DFT results

Compound	Symmetry	System	Theory	Remark	Bulk modulus [GPa]
Ti3Nb2V2	C2/m	-	DFT (PBEsol)	-	148
Pd2Sn3Pb	Pn-3m, #224	-	DFT (PBEsol)	-	86
TaIr2Al5	I4/mmm, #139	-	DFT (PBEsol)	-	171
Bi2InGaC2O2	P3m1	on the lattice of Y2InGaC2O2	DFT (PBEsol)	-	188
CrPt12Zn3	P4/mmm, #123	-	PET-OMat-S (machine-learned potential)	-	172
KSnTa2O6	Fm-3m, #225	-	MACE-MPA-0 (machine-learned potential)	-	172
BaLaBiZrO6	R3, #146	-	SevenNet-0 (machine-learned potential)	-	73
Sr4Ni3P	Pmm2, #25	same cell size and shape as Sr4Pt3P	r2SCAN meta-GGA	-	28
CdZr3O	Cmcm, #63	-	r2SCAN meta-GGA	-	131
HfMo3N2	P4mm, #99	-	r2SCAN meta-GGA	-	288
Zn2PbSe4	I-4	-	MACE-MPA-0 (machine-learned potential)	-	32
Sr4Ag3Ga	Pmm2, #25	-	r2SCAN meta-GGA	-	30
Cs4NiPtSe4	Cm, #8	-	SevenNet-l3i5 (machine-learned potential)	-	19
BaSrPb	P4/nmm, #129	-	PET-OMat-S (machine-learned potential)	-	19
IrSbSe	P2_1/c, #14	-	PET-MAD-S 1.6 (machine-learned potential)	-	127
ScCu4Cd	F-43m	-	r2SCAN meta-GGA	-	125
CrGa	P4/nmm, #129	-	MACE-MPA-0 (machine-learned potential)	-	95
BiInF6	R-3	-	GAM	doubtful: it relaxed to a cell whose proportions differ from the given one's by over 8%	10
In5N2Sb3	Imm2, #44	-	PET-OMAD-S (machine-learned potential)	-	61
BaVO3	Cmmm, #65	-	r2SCAN meta-GGA	-	191
In2AlP2Sb	P-3m1, #164	-	PET-OMat-S (machine-learned potential)	-	67
BaTeCl	C2/m, #12	-	SevenNet-l3i5 (machine-learned potential)	doubtful: it relaxed to a cell whose proportions differ from the given one's by over 8%	18
NaAgF2	Pmma, #51	-	SevenNet-0 (machine-learned potential)	-	43
InGaMgSe4	R3m, #160	-	r2SCAN meta-GGA	-	40
Fe3RhSi4	R3	-	HSE06 hybrid DFT	doubtful	171
antiperovskite Ba3SnO	Pm-3m	-	DFT (PBEsol)	-	41
Ba4AsCl5	Immm, #71	-	MACE-MPA-0 (machine-learned potential)	-	26
Co2FeGa	Fm-3m	-	PET-OMat-S (machine-learned potential)	-	192
Hf2CrPt	P4/mmm, #123	-	DFT (PBEsol)	-	179
ScZrBi	P4/nmm	-	r2SCAN meta-GGA	-	81
InGa3N2As2	R3m, #160	at a pressure of 8 GPa	r2SCAN meta-GGA	-	123
Ta7Ni	I4/mmm, #139	-	PET-OMat-S (machine-learned potential)	-	191